compound  symmetry  system  theory  remark  result
germanium (100) surface in the 2×1 reconstruction with one hydrogen atom at each end of every dimer  -  etch step (*Ge)2(*GeH)GeH + Br(g) → (*Ge)2(*GeH)Ge• + HBr(g) (Br• taking H), 1.28 nm² cell  r2SCAN+rVV10  not checked against measurements; the path is probably at a poor site; without the halogen atom's spin-orbit coupling  reaction energy (from the separated reactants to the separated products) -0.84 eV; reaction energy (from the separated reactants to the adsorbed products, before desorption) -1.13 eV
m-phase HfO2(001) on an amorphous SiO2 layer  -  Si atom (bonded to 1 F at 1.67 Å and 2 O at 1.70 to 1.86 Å; bonded to the added F; 1.8 Å into the amorphous SiO2 from the interface) at an O vacancy with added 2 F (charge -2; 0.2 Å into the amorphous SiO2 from the interface) in a stack  PBEsol ΔSCF on HSE06 geometries  atoms' shifts narrowly missed their lab check; one small model of the interface; atoms move off their sites; the frozen core made Si's shifts 12% too large in test molecules  core-level Si 2p binding-energy shift (relative to the mean line inside the amorphous SiO2 without the defect) -3.30 eV; initial-state part of the Si 2p shift (relative to the mean line inside the amorphous SiO2 without the defect) -2.61 eV; final-state (screening) part of the Si 2p shift (relative to the mean line inside the amorphous SiO2 without the defect) -0.69 eV
cubic Y2O3  Ia-3  F on O's site, net spin 1 μB at charge 0 and 0 μB at charge -1, in a metastable form at charge 0  DD-r2SCAN  it has rearranged away from the named sites  mass-weighted displacement ΔQ between the charge states (0/-1) 1.96 amu^½ Å; largest displacement of an atom between the charge states (0/-1) 0.16 Å
pristine Ta-terminated θ-TaN (0001) surface  -  ordered monolayer of the carboxylic acid C5H10O2 (R-COOH → RCOO* + ½ H2, R = butyl), 3.84 molecules per nm², 2 per cell  rev-vdW-DF2  not checked against measurements; the uncoated surface has a lower, rebuilt form; a carboxylate has bent over, and binds through its carbon too  reaction energy per molecule (from the uncoated surface and the gas, negative if favourable) -3.56 eV; reaction energy per area (from the uncoated surface and the gas, negative if favourable) -13.7 eV/nm²
wurtzite InN  -  Si at the In position (Si_{In}), charge +1, no free-carrier scattering, 1e20 defects/cm³, averaged over directions  PBEsol (partly with r2SCAN force constants) + T-matrix and Boltzmann transport  the same calculation in r2SCAN missed its lab check on dopants that give free carriers; the defect's scattering is probably a little low; the host's gap nearly or wholly closes in this functional  lattice thermal conductivity at 300 K (free paths limited by boundaries to 20 nm) 9.21 W/(m K); lattice thermal conductivity at 300 K (free paths limited by boundaries to 100 nm) 19.6 W/(m K); lattice thermal conductivity at 300 K (free paths limited by boundaries to 1000 nm) 37.0 W/(m K)
N at the Σ3 (111)[1-10] symmetric tilt grain boundary in bcc W  -  interstitial, 1.44 solute atoms per nm²  r2SCAN + Landauer transport  this method missed its lab check on pure metals' clean boundaries; may not be converged  specific resistance added to the clean boundary's -0.13 fΩ m²; specific resistance 1.34 fΩ m²; mean electron reflection probability 53.1 %; Landauer conductance per area 0.3971 ×10¹⁵ S/m²
argutite (GeO2)  -  Rh at the Ge position (Rh_{Ge}), charge +1, spin 1, about D2h symmetry, nucleus: Ge with 6 O at 1.85 to 1.91 Å, 2.93 Å from the atom with the most spin, mean of 2 alike  DD-PBE0 on HSE06 geometries  -  quadrupole coupling eQVzz/h of ⁷³Ge 19.2 MHz; net spin on the atom (in its Voronoi cell) -0.004 electrons
a-In-Zn-O (cation ratio In:Zn = 1:3)  -  metal with a share of the trapped electrons at an O vacancy (charge 0)  LAK ΔSCF on r2SCAN geometries  not checked against measurements; a learned potential made the glass; most sites may ionize in a larger cell; some sites include a lasting rearrangement of the glass  core-level In 3d binding-energy shift (relative to its element's mean in the defect-free film, mean over the 5 sites where it's bonded to 5 O) -0.34 eV
Cu2Al3  P-3m1  free-standing 0.61 nm diameter [0001] nanowire, 10 atoms per repeat, as Al6Cu4  PBEsol on rescaled r2SCAN geometries  not checked against measurements; partly reconstructed from the ideal cut  excess energy over the bulk crystal (0 K) 0.928 eV/atom; excess energy per nominal surface area (0 K) 1.56 J/m²
polar orthorhombic (Pca21) Hf0.5Zr0.5O2 with Pr on 6.25% of the cation sites and compensating vacancies on 1.56% of the O sites  -  stress-free, one quasi-random Hf15Zr15Pr2O63 cell  r2SCAN  -  mean static permittivity (at fixed strain) 24.4; static permittivity along the long axis a (at fixed strain) 21.2; static permittivity along b (at fixed strain) 25.7; static permittivity along the polar axis c (at fixed strain) 26.3
amorphous In-Zn oxide (In:Zn = 1:1)  -  In atom (neighbours O at 1.99, 2.03, 2.10 and 2.12 Å; nearest metal Zn at 2.88 Å; 2.44 Å from the defect) at an O vacancy (charge +2; the missing O was bonded to 2 In and 2 Zn; nearest metals In at 2.4 Å, In at 2.7 Å, Zn at 2.7 Å, Zn at 2.7 Å and Zn at 2.7 Å)  HSE06 ΔSCF on r2SCAN geometries  not checked against measurements; a learned potential made the glass; without the cell's charged background, about 0.2 eV higher per unit of positive charge  core-level In 3d binding-energy shift (relative to its element's mean in the defect-free film) 0.62 eV
polar orthorhombic (Pca21) ZrO2 with Mg on 6.25% of the cation sites and compensating vacancies on 3.12% of the O sites  -  (111) film at 0% biaxial strain, one quasi-random Zr30Mg2O62 cell, uniform polarization reversal with the polar and spacer layers swapping roles  r2SCAN+rVV10  -  volume per cation site (at the transition state) 33.84 Å³; calculated band gap (at the transition state) 4.1 eV